Computed values

| Crystal | Space group | Functional | Result |
|---|---|---|---|
| Fr2(NO2)(NO3) | #46 | r2SCAN + SOC | valence spin splitting 1 meV; conduction spin splitting 1 meV |
| Rb2ZrIBr5 | #107 | r2SCAN + SOC | valence spin splitting 0.00 meV; conduction spin splitting 0.00 meV |
| KLa(SO4)2·H2O | #154 | r2SCAN + SOC | valence spin splitting 2 meV; conduction spin splitting 8 meV |
| ZnInF3 | #221 | r2SCAN + SOC | valence spin splitting 0.00 meV; valence spin splitting coefficient α 0.00 eV Å; conduction spin splitting 0.00 meV; conduction spin splitting coefficient α 0.00 eV Å |
| GaTe | R-3m | r2SCAN + SOC | valence spin splitting 0.00 meV; valence spin splitting coefficient α 0.00 eV Å; conduction spin splitting 0.00 meV; conduction spin splitting coefficient α 0.00 eV Å |
| PS2 | #5 | r2SCAN + SOC | valence spin splitting 1 meV; conduction spin splitting 0.00 meV; conduction spin splitting coefficient α 0.06 eV Å |
| Na3Sc3GeO8 | R-3m | r2SCAN + SOC | valence spin splitting 0.00 meV; valence spin splitting coefficient α 0.00 eV Å; conduction spin splitting 0.00 meV; conduction spin splitting coefficient α 0.00 eV Å |
| C8H12Br2O4 | #14 | r2SCAN + SOC | valence spin splitting 0.00 meV; valence spin splitting coefficient α 0.00 eV Å; conduction spin splitting 0.00 meV; conduction spin splitting coefficient α 0.00 eV Å |